RPBE//r²SCAN+rVV10 gives the etch step (*Ge)GeF3 + H2O(g) → *GeH + GeF3(OH)(g) (H2O breaking the last Ge-Ge back bond; once the site has reacted with 2 F2) on Ge(110) with a single fluorine atom chemisorbed on each first-layer germanium atom (simulation cell of 1.36 nm²) (remark: r2SCAN+rVV10 missed its lab check on barriers; a higher saddle may lie on the way; may include the relief of strain in an etched pit; other bonds change too; the saddle covers only a later part of the step; the saddle covers only part of the step) a reverse barrier height measured from the adsorbed product state of 1.28 eV.
HSE06 hybrid DFT predicts that C on O's site near the interface of amorphous SiO2 on β-Ga2O3(-201) (3.2 Å into β-Ga2O3 from interface 1) (remark: one site in one model; includes a wider rearrangement of the stack; an unsure charge correction; its depth differs with its charge; this method missed its lab check) has a (+6/+4) charge-state transition level above the valence-band edge of β-Ga2O3 of 2.07 eV.
PBEsol on HSE06 geometries predicts that an Au_Si-Ga_Si pair in Si (charge -1, spin 1/2, about Cs symmetry, nucleus: Si with 4 Si at 2.36 Å, 3.83 Å from the atom with the most spin, mean of 2 alike) (remark: the isotropic part lacks core polarization) has a ²⁹Si a_iso of -26.8 MHz and a silicon-29 dipolar hyperfine coupling constant (A∥ − A_iso)/2 of -3.85 MHz.
r²SCAN with a full core hole predicts that an O atom (of a hydroxyl; neighbours Zn at 2.01 Å (which has 4 O), Zn at 2.08 Å (5 O), In at 2.25 Å (5 O); H at 0.991 Å; 0.99 Å from the defect) at interstitial H (charge +1; as a hydroxyl; nearest metals Zn at 2.4 Å, In at 2.8 Å, Zn at 2.8 Å, Zn at 2.8 Å and In at 2.9 Å) in amorphous ternary oxide containing indium and zinc in a mole ratio of 1 to 5 (remark: such values missed their lab check; a learned potential made the glass; includes a lasting rearrangement of the glass) has an O K-edge absorption onset shift relative to the same atom without the defect of 1.60 eV and a change in oxygen K-edge X-ray absorption centroid energy from that of the same atom without the defect of 1.12 eV.
harmonic transition-state theory on r²SCAN+rVV10//rev-vdW-DF2 predicts that the reaction MoH2Cp2* → MoH2(cyclo[CCHCHCHCH])(Cp)* + H* on Si-terminated tetragonal MoSi2(112) precovered with 6.1 Cl per nm² (in-plane cell area 1.65 nm²) (remark: the same calculation in rev-vdW-DF2 missed its lab check on clean surfaces' barriers; the surface itself rearranges; the layer rearranges into a higher form than its reference, and a lower one may exist; the search may have missed a lower arrangement of the layer; may include a further rebuilding of the surface; may be too fast, as any rise to the separated fragments isn't counted) has a log10 of the reactive sticking coefficient at 300 °C, neglecting site blocking by the layer of -11.8.
HSE06 on r²SCAN geometries predicts that the recoil ejection of HfCl from the surface of reconstructed, initially unterminated m-HfO2(001) with 2 Cl substituting for each O (2.8 per nm²) (Hf at z_top − 2.27 Å (z_top = highest atom), HfCl kicked as one unit along the outward normal, bonded to the surface via 3 Hf-O and 1 Hf-Cl, A = 1.06 nm², T = 0 K) (remark: not checked against measurements) has an unrelaxed binding energy of HfCl (cost of removal as a neutral unit, all atoms fixed) of 18.37 eV.
RPBE at r²SCAN's lattice predicts that a Hf_Y-Si_Y pair in bixbyite Y2O3 (charge -2, C1 symmetry, local vibrational mode: the only one found about its light atoms, mainly a stretch of O-Si) (remark: its lab check passed, but had no case like this) has a vibrational frequency in the harmonic approximation of 654 cm⁻¹.
ωB97M-V/SMD//B3LYP-D4 predicts that the intermediate in the aqueous cleavage of the Si-Si bond of SiF3-SiH2BH3⁻ (a cluster model of boron-doped silicon) by OH⁻ (3 further explicit waters, etchant at 1 mol/L, associative path; at this point: adduct) (remark: continuum solvation is poor at so high a charge) has a Wiberg bond index (WBI) for the Si-Si bond to the departing group of 0.90, an intrinsic atomic orbital (IAO) charge on the Si center of 1.59 e, an IAO charge q(Si) of the leaving atom of 0.22 e and a Si–O Wiberg index for the newly created bond of 0.68.
DFT (PBEsol) predicts that the band of the Si-O stretch of OH bonded to Hf and Si (mixed with the motion of the slab's own bonds; bend of OH bonded to Si; 2 modes per cell) at the reacting site after the step O-HfCl3* + N2H4 → O-HfCl2(NHNH2)* + HCl (earlier: HfCl4 binds at O-H and loses Cl as HCl) on Q³ α-cristobalite SiO2(101) surface (4.9 SiOH nm⁻²) (in-plane cell area of 1.6 nm²) (remark: another conformer than in r2SCAN+rVV10; the product may have lower forms) has a mean length of the bonds involved in the stretch of 1.679 angstrom.
HSE06 hybrid DFT gives Fe_i in Pb2ZrTiO6 (R3m) (atoms exchanged with reservoirs of the pure elements) (remark: a lower state may be missing; a hybrid suits this metal reservoir poorly; not checked against measurements) a defect formation energy at mid-gap of 0.53 eV, a lowest-formation-energy charge state at midgap of 2 e, an E_form at the VBM (q = +5) of -6.56 eV, an E_form at the VBM (q = +4) of -6.32 eV, an E_form at the VBM (q = +3) of -5.19 eV and an E_form at the VBM (q = +2) of -3.39 eV.
DD-PBE0 on r²SCAN geometries predicts that an extra Rh atom in densified amorphous SiO2 (charge +2, Fermi level at mid-gap, mean over cells' lowest sites) (remark: not checked against measurements; the glass is a bond-switching model) has a solution energy (atomic Rh reference) of -0.25 eV.
RPBE//rev-vdW-DF2 predicts that the reaction Ru(cymene)(chd)(g) + O2(g) → Ru(s) + cyclo[C(C(CH2)(CH3))CHCHC(CH3)CHCH](g) + C6H6(g) + 2 H2O(g) (chd: 1,3-cyclohexadiene, cymene: p-cymene) (remark: this method missed its lab check, putting depositions too far uphill) has an electronic energy of reaction of -4.81 eV, a reaction free energy at 200 °C with each gas at 1 bar of -6.53 eV, a reaction free energy at 300 °C with each gas at 1 bar of -6.88 eV and a reaction free energy at 400 °C with each gas at 1 bar of -7.22 eV.
r2SCAN meta-GGA gives Ga at the coincidence interface of Mo(001) with TiN(001) (one solute atom per 0.79 nm², matched at 8:9 surface cells, rotated by 45°, TiN strained by -0.7% and -0.7%) (remark: not checked against measurements; an idealized interface, with no sites tried inside the TiN) a ΔE_seg^s, bulk Mo substitutional site → TiN fracture surface (negative if segregation is favored) of 0.91 eV.
r2SCAN meta-GGA predicts that Br bound to the Co vacancy in CoSi (P213) (Br coordination: 7 Si + 6 Co, vacancy E_f included, Br ref.: HBr with H2 evolved, Co ref.: pure element) (remark: not checked against measurements) has a solution energy E_sol excluding zero-point energy of 8.80 eV and an E_sol (with ZPE) of 8.80 eV.
RPBE on r²SCAN geometries predicts that Ca_Ti in Ti (P63/mmc) (remark: not checked against measurements) has a solution energy of Ca relative to bulk Ca of 2.04 eV.
HSE06 (relaxed in HSE06) predicts that H_i defect in amorphous Sn-Zn oxide, cation ratio Sn:Zn = 1:1 (averaged over samples) (remark: a learned potential made the glass; not checked against measurements; the RPA puts such levels lower in energy) has a (+1/-1) CTL below the CBM (minimum-energy site for each charge, hydridic H only at -1) of -1.00 eV.